Simulation summary

DFT-LDA gives Ga4Se3S (Cm) (Cm order with 44% unlike pairs) (remark: doubtful: it includes the strain energy of another functional's geometry) a relative energy taking the Cm atomic ordering with 39% unlike-species pairs as zero of -2.286 meV/atom.